amorphous HfO2 with 6.7 OH per nm², reaction O-H* + Y(MeCp)3 → O-Y(MeCp)2* + MeCpH (Y(MeCp)3 = tris(methylcyclopentadienyl)yttrium) at a full inhibitor layer of aniline (bound by aniline + OH* → C6H6N* + H2O; 4.2 per nm²), less one molecule per cell,, 1.19 nm² cell by r2SCAN+rVV10 (remark: a surface atom is drawn up, over an unknown barrier; an unconfirmed saddle; one patch of a glass that a learned potential made) → transition-state Bader charge of the reacting O atom -1.28 e, transition-state Bader charge of the reacting H atom 0.40 e, transition-state Bader charge of the reacting Y atom 2.02 e, transition-state Bader charge of the reacting C atom -0.21 e